Calculated properties

According to r²SCAN, intermetallic Zr$_{3}$Rh$_{3}$Al (space group Cmcm) has a ρ of 8.02 g/cc, a decomposition energy (negative if stable) of 60 meV/atom, an energy of cohesion of 6.11 eV/atom and an electronic density of states at the Fermi level N(E$_{F}$) of 0.70 per eV per atom.

According to r²SCAN, zirconium niobium telluride (ZrNbTe$_{4}$) (space group C2/m) has a ρ of 6.35 g/cc, a decomposition energy (negative if stable) of 50 meV/atom, an energy of cohesion of 4.29 eV/atom and an electronic density of states at the Fermi level N(E$_{F}$) of 0.49 per eV per atom.

According to r²SCAN, Ti2Nb3B6 (space group Cmmm) has a ρ of 6.34 g/cc, a decomposition energy (negative if stable) of 19 meV/atom, an energy of cohesion of 6.90 eV/atom and an electronic density of states at the Fermi level N(E$_{F}$) of 0.20 per eV per atom.

According to r2SCAN+rVV10, BaBPO5 (space group P3221) has a ρ of 4.24 g/cc, a decomposition energy (negative if stable) of -27 meV/atom and an energy of cohesion of 6.25 eV/atom.

According to r²SCAN, yttrium indium nitride (Y$_{9}$In$_{3}$N$_{2}$) (space group P$\bar{3}$m1) has a ρ of 5.71 g/cc, a decomposition energy (negative if stable) of 41 meV/atom, an energy of cohesion of 4.75 eV/atom and an electronic density of states at the Fermi level N(E$_{F}$) of 0.63 per eV per atom.

According to r2SCAN+rVV10, barium nitride (Ba$_{2}$N) (space group R$\bar{3}$m) has a ρ of 4.61 g/cc, a decomposition energy (negative if stable) of -22 meV/atom, an energy of cohesion of 3.72 eV/atom and an electronic density of states at the Fermi level N(E$_{F}$) of 0.62 per eV per atom.

At the r²SCAN level, platinum telluride (Pt$_{3}$Te$_{2}$) (space group R32) shows a ρ of 13.12 g/cc, an energy of cohesion of 4.58 eV/atom and an electronic density of states at the Fermi level N(E$_{F}$) of 0.31 per eV per atom.

According to r²SCAN, CdC2O4 (space group P21/c) has a ρ of 4.03 g/cc, a decomposition energy (negative if stable) of 86 meV/atom and an energy of cohesion of 5.23 eV/atom.